DFT results

Ge-substituted InAlP2 (P-4m2, 3.12% of In atoms replaced, dopant density 3.4×10²⁰ cm⁻³), ordered-alloy model, periodic arrangement of neutral dopant atoms, cell size and shape as in the undoped r2SCAN bulk | DFT (r2SCAN) (remark: not checked against measurements) | average linear lattice strain if the cell were allowed to relax: -0.069 % | Δc/c upon cell relaxation: -0.011 % | fractional change in lattice spacing normal to c if the supercell were relaxed: -0.097 % | Δa/a per unit doping concentration: -2.01 Å3 | theoretical band gap change due to dopant-induced lattice strain alone: -0.007 eV
Se-doped BAs (F-43m, 3.12% of As sites substituted, 1.1×10²¹ cm⁻³), periodically repeated neutral dopants, lattice constants fixed at the undoped r2SCAN values | DFT (r2SCAN) (remark: not checked against measurements) | average linear lattice strain if the cell were allowed to relax: 0.044 % | Δa/a per unit doping concentration: 0.38 Å3 | theoretical band gap change due to dopant-induced lattice strain alone: 0.001 eV
Mg-substituted GaSb (F-43m, 3.12% Mg occupancy on the Ga site, 5.5×10²⁰ cm⁻³), periodically repeated neutral impurities, r2SCAN+rVV10 lattice of the pure host | DFT (r2SCAN) | average linear lattice strain if the cell were allowed to relax: 0.142 % | Δa/a per unit doping concentration: 2.59 Å3
Fd-3m Ge_(1−x)O_x with x = 1.56% (6.8×10²⁰ substitutional O atoms per cm³), periodic array of neutral dopants, at the undoped r2SCAN lattice, site symmetry mm2 | DFT (r2SCAN) (remark: another form is close in energy, and other methods may prefer it) | average linear lattice strain if the cell were allowed to relax: -0.265 % | Δa/a per unit doping concentration: -3.88 Å3
P63mc phase of GaN incorporating 1.2×10²¹ Hg atoms per cm³ in place of 2.78% of its Ga atoms, periodically repeated neutral dopants, lattice constants fixed at the undoped r2SCAN values | DFT (r2SCAN) (remark: not checked against measurements) | average linear lattice strain if the cell were allowed to relax: 0.394 % | Δc/c upon cell relaxation: 0.589 % | fractional change in lattice spacing normal to c if the supercell were relaxed: 0.297 % | Δa/a per unit doping concentration: 3.23 Å3 | theoretical band gap change due to dopant-induced lattice strain alone: -0.089 eV
C-substituted GaP (F-43m, 3.12% C occupancy on the Ga site, 7.7×10²⁰ cm⁻³), periodically repeated neutral dopants, lattice constants fixed at the undoped r2SCAN values | DFT (r2SCAN) (remark: not checked against measurements) | average linear lattice strain if the cell were allowed to relax: -0.542 % | Δa/a per unit doping concentration: -7.03 Å3 | theoretical band gap change due to dopant-induced lattice strain alone: -0.027 eV